orthorhombic barium metasilicate was studied in DD-r2SCANH, where its calculated width of the largest electronic gap close to EF equals 8.289 eV and its calculated HOMO-LUMO gap equals 8.289 eV.
PtNi8(100) surface [#139] (11.2 Å thick) was studied in PBEsol, where its surface energy equals 2.58 J/m2.
Within PBEsol, NbNi(110) surface [#123] (7.6 Å thick) is found to have a calculated band-gap energy of 0.00 eV.
Al on the Ni site (Al(Ni)) (site 5 of 5) in Co3Ni5Cu2 [#156] (x_Al = 20%) was studied in r2SCAN, where its cell parameter a equals 2.520 Å, its lattice parameter c equals 20.27 Å, its average bond length at the dopant site (12 nearest neighbors) equals 2.524 Å and its volumetric strain based on volume per atom equals 3.434 %.
Within HSE06, SrCo3Ge2 [P6/mmm] is found to have a density of states within about 0.4 eV of the Fermi energy of 0.332 states/eV per atom.
V7Ir [#229] was studied in mBEEF (remark: doubtful: the cell isn't fully relaxed), where its density of states within about 0.4 eV of the Fermi energy equals 1.161 states/eV per atom.
The (001) surface of Pd6AuIn5 [Immm] (6.8 Å film) was studied in PBEsol, where its work function Φ equals 4.54 eV.
Y4AgIn(110) surface [#123] (7.5 Å thick) was studied in LDA, where its density of states within about 0.2 eV of the Fermi energy equals 1.130 states/eV per atom.
Within vdW-DF-C09, an atomically thin sheet of HfZr2TiTe8 [#10] (thickness 1 layer) (remark: doubtful) is found to have a density of states within about 0.2 eV of the Fermi energy of 0.253 states/eV per atom.
Ca4PdAg [#124] was studied in PBEsol, where its second-order elastic constant C33 equals 58.84 GPa, its second-order elastic constant C44 equals 12.14 GPa, its polycrystalline Poisson's ratio ν (Hill average) equals 0.305, its polycrystalline P-wave velocity equals 3.942 km/s, its shear sound speed (polycrystalline) equals 2.088 km/s and its Debye temperature from elastic constants equals 228.9 K.
Sr5Ca2 [#12] was studied in HSE06, where its density of states within about 0.2 eV of the Fermi energy equals 1.094 states/eV per atom.
Within HSE06, a neutral As-on-In antisite (As(In)) (site 8 of 8) in In8PAs3Sb4 [#6] (calculated in a cell of 32 atoms) is found to have a calculated HOMO-LUMO gap of 0.113 eV.
Within HSE06, the (100) surface of Cs2SnCl3Br [I4mm] (13.7 Å film) is found to have a calculated band-gap energy of 2.62 eV.
Within r2SCAN, Pb substituting for Sr in perovskite SrHfS3 [Pnma] (1 in 8) is found to have a ΔE_sub of 3.87 eV.
Within HSEsol, a (100) slab of cesium monouranate (Cs2UO4) [#139] (8.7 Å thick) is found to have a VBM depth below vacuum of 4.42 eV.
As on the P site (As(P)) in mazorite (Ba3P2O8) (site fraction 1/8) was studied in DD-r2SCANH, where its calculated width of the largest electronic gap close to EF equals 8.879 eV and its calculated HOMO-LUMO gap equals 8.879 eV.
Cu on the Pb site (Cu(Pb)) (next to 5 S and 1 Se) in Pb7SnS6Se2 [#2] (site fraction 1/14) was studied in r2SCAN, where its cell parameter a equals 4.244 Å, its b-axis lattice constant equals 7.373 Å, its lattice parameter c equals 14.48 Å and its volumetric strain based on volume per atom equals -1.254 %.
Ge on the Pb site (Ge(Pb)) in HPb2PF10 [#2] (site fraction 1/4) was studied in MS0, where its calculated width of the largest electronic gap close to EF equals 5.196 eV and its calculated HOMO-LUMO gap equals 5.196 eV.
Within r2SCAN, Ba on the Cs site (Ba(Cs)) in Cs2CuAuBr6 [#139] (site fraction 1/8) is found to have a calculated width of the largest electronic gap close to EF of 1.541 eV and a calculated HOMO-LUMO gap of 0.000 eV.
P substituting for Si (site 2 of 4) in SnSi4 [C2/c] (1 in 24) was studied in optB88-vdW (remark: doubtful: it includes the strain energy of another functional's geometry), where its ΔE_sub equals 0.12 eV.
Ta3Cu2 [#139] was studied in r2SCAN, where its cell parameter a equals 3.259 Å and its lattice parameter c equals 14.65 Å.
Ti6IrCo [#139] was studied in r2SCAN, where its cell parameter a equals 4.287 Å, its lattice parameter c equals 13.56 Å, its D_calc equals 7.173 g/cm³, its average nearest-neighbor distance equals 2.686 Å and its smallest interatomic separation equals 2.639 Å.
Within LDA, the (100) surface of IrPdGe2 [Pmn21] (3.6 Å film) is found to have a work function Φ of 4.89 eV.
Within HSE06, RuPdZnGa(110) surface [#216] (4.2 Å thick) is found to have a density of states within about 0.2 eV of the Fermi energy of 0.477 states/eV per atom.
Within WC, Zr2TiN2 [C2/m] is found to have a density of states within about 0.2 eV of the Fermi energy of 0.432 states/eV per atom.
A (11-20) slab of bismuth indate (BiInO3) [#161] (11.7 Å thick) was studied in LDA (remark: doubtful: it includes the strain energy of another functional's geometry), where its surface energy equals 1.17 J/m2.
Within HSE06, a neutral In monovacancy (V(In)) in Zr3InC [#221] (40-atom cell, μi = μi(pure element)) (remark: doubtful: it includes the strain energy of another functional's geometry) is found to have an energy of formation of 3.94 eV.
Vanadium on the Mn site in Cu3Au-type MnNi3 (site fraction 1/8) was studied in r2SCAN (remark: doubtful), where its density of states within about 0.4 eV of the Fermi energy equals 0.612 states/eV per atom, its spin polarization near the Fermi level equals -22.76 %, its M_tot per cell equals 38.78 Bohr magnetons and its largest local magnetic moment (spin contribution) equals 3.674 Bohr magnetons.
Within HSE12s, a (11-20)-oriented film of Zr2WVC4 (thickness ≈ 8 Å, Ta substituted for the outermost Zr) (remark: doubtful: the cells may differ in a second way, such as a distortion that only some of them made, so their differences needn't come from the stated change) is found to have a density of states within about 0.2 eV of the Fermi energy of 0.230 states/eV per atom.
Au3Sn2(010) surface [#43] (10.4 Å thick) was studied in PBEsol, where its density of states within about 0.2 eV of the Fermi energy equals 0.365 states/eV per atom.
The (100) surface of YPd2Si [Pnma] (3.6 Å film) was studied in PBEsol, where its surface energy equals 1.74 J/m2.
Within r2SCAN, RhNi4Cu4 [I4/mmm] is found to have a net magnetization of 0.34 μB per atom.